crystal  case  functional  remark  ⁷¹Ga quadrupole coupling constant (C_Q) [MHz]
amorphous InGaZnO4 of low density (5.53 g/cm³)  Ga atom (bonded to 5 O at 1.84 to 2.27 Å), defect-free, quenched sample 1  r2SCAN with semicore states  such values missed their lab check; a learned potential made the glass  -22.6